DFT results

## the reaction CH2OH* → HCHO* + H* on Si-terminated hexagonal MoSi2(10-11)
harmonic transition-state theory on optB88-vdW//rev-vdW-DF2 results
remark: the same calculation in rev-vdW-DF2 missed its lab check on barriers
base-10 logarithm of the per-site reverse rate constant in s⁻¹ at 300 °C and unit coverages: -0.6

## surface step CH3OH* + F* → CH3O* + HF* on an Mo(110) slab carrying 10.7 preadsorbed F atoms per nm², slab cell with a surface area of 1.12 nm²
harmonic transition-state theory on rev-vdW-DF2 results
remark: this method missed its lab check on clean surfaces' barriers; an adsorbed state may be short-lived; the layer has a lower arrangement that the search missed
base-10 logarithm of the per-site reverse rate constant in s⁻¹ at 300 °C and unit coverages: 10.6